{"formula": "orthorhombic antipolar Hf0.75Zr0.25O2 (space group No. 61, Pbca) containing uncompensated oxygen vacancies on 6.25% of the O sublattice", "case": "unstressed, disorder represented by a single Hf24Zr8O60 quasirandom cell", "xc": "HSE06 on r2SCAN+rVV10 geometries", "remark": "not checked against measurements", "calculated band gap (counting any defect levels) [eV]": 1.67}
{"formula": "wurtzite ZnO with Na on 4.17% of the cation sites and compensating vacancies on 2.08% of the O sites", "case": "stress-free, one quasi-random Zn46Na2O47 cell, lowest unconstrained path found for polarization reversal in 48 formula units", "xc": "HSE06 on r2SCAN+rVV10 geometries", "calculated band gap (at the transition state) [eV]": 2.47}
{"formula": "polar Pca2₁ ZrO2 containing Sr on 6.25% of cation sites together with compensating O-site vacancies on 3.12% of O sites", "case": "coherent with the (001) plane of the polar phase at +2% biaxial strain, in its own most stable orientation, one SQS supercell (Zr30Sr2O62)", "xc": "HSE06 on r2SCAN+rVV10 geometries", "remark": "not checked against measurements", "calculated band gap (counting any defect levels) [eV]": 5.04}
{"formula": "anatase TiO2 with 1 Sb for Ti and 1 N for O in 16 formula units", "case": "lowest arrangement found, stress-free, space group Pm", "xc": "DD-PBE0 on r2SCAN+rVV10 geometries", "remark": "not checked against measurements", "calculated band gap [eV]": 2.99}
{"formula": "layered hexagonal (held flat) Zn0.67Mg0.33O with Si on 2.08% of the cation sites and compensating vacancies on 2.08% of the cation sites", "case": "stress-free, one quasi-random Zn30Mg16SiO48 cell", "xc": "HSE06 on r2SCAN+rVV10 geometries", "remark": "this method missed its lab check", "calculated band gap (counting any defect levels) [eV]": 2.92}
{"formula": "polar orthorhombic (Pca21) HfO2 with La on 6.25% of the cation sites and Nb on 6.25% of the cation sites", "case": "(001) film at +2% biaxial strain, one quasi-random Hf28La2Nb2O64 cell, uniform polarization reversal with the polar and spacer layers swapping roles", "xc": "HSE06 on r2SCAN+rVV10 geometries", "calculated band gap (at the transition state) [eV]": 4.72}
{"formula": "rock salt Al0.67Sc0.33N with P on 4.17% of the anion sites", "case": "unstressed, disorder represented by a single Al32Sc16P2N46 quasirandom cell", "xc": "HSE06 on r2SCAN+rVV10 geometries", "remark": "this method missed its lab check", "calculated band gap (counting any defect levels) [eV]": 1.95}
{"formula": "ZrO2:Al (12.5 cat%) in the monoclinic P21/c phase with compensating V_O on 3.12% of sites", "case": "coherent with the (111) plane of the polar phase at +2% biaxial strain, in its own most stable orientation, one SQS supercell (Zr28Al4O62)", "xc": "HSE06 on r2SCAN+rVV10 geometries", "remark": "not checked against measurements", "calculated band gap (counting any defect levels) [eV]": 5.04}
{"formula": "perovskite SrHfO3 with 1 Sr replaced by Na and 1 O by F in a supercell of 8 formula units", "case": "lowest in energy of the configurations tested, no applied stress, space group Pm", "xc": "DFT-LDA", "remark": "not checked against measurements", "calculated band gap [eV]": 4.19}
{"formula": "bilayer of boron phosphide on MoSSe (S-Mo-Se from the bottom) in AbA Bc stacking", "case": "stacking written from the bottom layer up, anion sites capitalized, lattice mismatch fully accommodated by strain", "xc": "HSE06 on r2SCAN+rVV10 geometries", "remark": "not checked against measurements", "calculated band gap [eV]": 1.32}
{"formula": "polar orthorhombic ZrO2 with Ce substituting for 12.5% of the cations", "case": "coherent with the (001) plane of the polar phase at +2% biaxial strain, in its own most stable orientation, one SQS supercell (Zr28Ce4O64)", "xc": "r2SCAN+rVV10", "remark": "not checked against measurements", "calculated band gap (counting any defect levels) [eV]": 2.24}
{"formula": "HfO2:Gd,F (antipolar Pbca, Gd = 6.25% of cations, F = 3.12% of anions)", "case": "unstressed, disorder represented by a single Hf30Gd2O62F2 quasirandom cell", "xc": "HSE06 on r2SCAN+rVV10 geometries", "remark": "not checked against measurements; 4f levels left out", "calculated band gap (counting any defect levels) [eV]": 6.01}
{"formula": "polar orthorhombic (Pca21) ZrO2 with uncompensated vacancies on 3.12% of the O sites", "case": "(001) film at 0% biaxial strain, Zr32O62 cell, uniform polarization reversal with oxygen crossing the cation planes, through Pbcm", "xc": "HSE06 on r2SCAN+rVV10 geometries", "calculated band gap (at the transition state) [eV]": 2.51}
{"formula": "bilayer of GaSe-type Ga2SSe (S-Ga-Ga-Se from the bottom) on H-MoTe2 in AbA BaaB stacking", "case": "stacking written from the bottom layer up, anion sites capitalized, lattice mismatch fully accommodated by strain", "xc": "optB86b-vdW", "remark": "not checked against measurements", "calculated band gap [eV]": 0.99}
{"formula": "polar orthorhombic (Pca21) ZrO2 with Sc on 3.12% of the cation sites and Cl on 1.56% of the anion sites", "case": "stress-free, one quasi-random Zr31ScO63Cl cell, uniform polarization reversal with the polar and spacer layers swapping roles", "xc": "HSE06 on r2SCAN+rVV10 geometries", "remark": "the band's highest image may be no saddle; another path to the same state is lower", "calculated band gap (at the transition state) [eV]": 6.08}
{"formula": "Pca21-phase Hf0.5Zr0.5O2 with strontium on 3.12% of its cation sites, 1.56% of its O sites vacant to compensate and a further 1.56% vacant without compensation", "case": "unstressed, disorder represented by a single Zr16Hf15SrO62 quasirandom cell", "xc": "DFT (PBEsol)", "remark": "not checked against measurements", "calculated band gap (counting any defect levels) [eV]": 1.33}
{"formula": "noncentrosymmetric orthorhombic Pca2₁ polymorph of ZrO2", "case": "pinned to the (101) surface mesh of the polar phase at -2% biaxial strain, own lowest-energy film orientation", "xc": "HSE06 on r2SCAN+rVV10 geometries", "remark": "not checked against measurements", "calculated band gap [eV]": 5.52}
{"formula": "Ti:Hf0.25Zr0.75O2 in the non-polar Pbcn phase, 3.12% Ti on cation sites", "case": "unstressed, disorder represented by a single Zr24Hf7TiO64 quasirandom cell", "xc": "HSE06 on r2SCAN+rVV10 geometries", "remark": "not checked against measurements", "calculated band gap (counting any defect levels) [eV]": 5.28}
{"formula": "antipolar orthorhombic (Pbca) Hf0.5Zr0.5O2 doped with 18.8 cat.% Tm, charge-compensated by oxygen vacancies on 4.69% of the O sites", "case": "unstressed, disorder represented by a single Hf13Zr13Tm6O61 quasirandom cell", "xc": "DFT (r2SCAN)", "remark": "not checked against measurements; a more distorted form of the stress-free antipolar phase is lower; 4f levels left out", "calculated band gap (counting any defect levels) [eV]": 4.21}
{"formula": "polar orthorhombic HfO2 (space group Pca2_1) with 3.12% of the cations replaced by La and 1.56% of the anions replaced by H", "case": "unstressed, disorder represented by a single Hf31LaO63H quasirandom cell", "xc": "DFT-LDA", "remark": "not checked against measurements", "calculated band gap (counting any defect levels) [eV]": 4.15}
{"formula": "Ca:HfO2, monoclinic P21/c, with Ca on 3.12% of cation sites, compensating V_O on 1.56% and uncompensated V_O on 1.56% of O sites", "case": "unstressed, disorder represented by a single Hf31CaO62 quasirandom cell", "xc": "r2SCAN+rVV10", "remark": "not checked against measurements", "calculated band gap (counting any defect levels) [eV]": 2.06}
{"formula": "wurtzite GaN with 16.7% Zn and 16.7% Zr on the cation sublattice", "case": "-2% biaxially strained (0001) film, disorder represented by a single Ga32Zn8Zr8N48 SQS, concerted polarization flip through the flat-layered hexagonal structure", "xc": "HSE06 on r2SCAN+rVV10 geometries", "calculated band gap (at the transition state) [eV]": 2.60}
{"formula": "wurtzite AlN with 8.33% Zn and 8.33% Hf on the cation sublattice", "case": "(0001)-oriented film at +3% biaxial strain, single Al40Zn4Hf4N48 special quasirandom structure, lowest unconstrained polarization-switching path found for 48 formula units", "xc": "HSE06 on r2SCAN+rVV10 geometries", "calculated band gap (at the transition state) [eV]": 3.61}
{"formula": "Al-doped layered hexagonal Zn0.67Mg0.33O with charge-compensating cation vacancies (Al on 8.33%, vacancies on 4.17% of cation sites), layers held flat", "case": "unstressed, disorder represented by a single Zn26Mg16Al4O48 quasirandom cell", "xc": "DFT-LDA", "remark": "the same calculation in HSE06 missed its lab check", "calculated band gap (counting any defect levels) [eV]": 1.68}